formula & space group & method & remark & bulk modulus divided by modulus of rigidity & longitudinal elastic wave velocity (vl) [km s⁻¹] & vt [km s⁻¹] & average speed of sound [km s⁻¹] & Debye temperature [K] & κ_min [W/(m·K)] \\
\hline
C2H12N6O6S2Zn & Fdd2 & r²SCAN+rVV10 & - & 3.04 & 4.87 & 2.33 & 2.62 & 357 & 1.1 \\
Cu11Mg4O15 & Pm & r2SCAN & - & 1.77 & 5.77 & 3.27 & 3.64 & 503 & 1.5 \\
Sr3Zn2Ga & P4/mmm & r2SCAN & metallic, and in good metals electrons carry most of the heat & 1.39 & 3.66 & 2.22 & 2.45 & 237 & 0.47 \\
NaDyNiWO6 & P21 & r²SCAN+U & - & 2.10 & 5.68 & 3.07 & 3.42 & 454 & 1.3 \\
Ag2SO3 & P2_1/c & r2SCAN & - & 4.13 & 3.55 & 1.52 & 1.72 & 209 & 0.61 \\
YPt2Zn3 & P6/mmm & r2SCAN & metallic, and in good metals electrons carry most of the heat & 2.53 & 4.37 & 2.22 & 2.49 & 288 & 0.74 \\
ZrSeS2 & P21/m & r²SCAN+rVV10 & - & 1.63 & 4.05 & 2.35 & 2.61 & 276 & 0.61 \\
Rb2NaTlF6 & Fm-3m & r2SCAN & - & 1.90 & 3.80 & 2.11 & 2.35 & 272 & 0.67 \\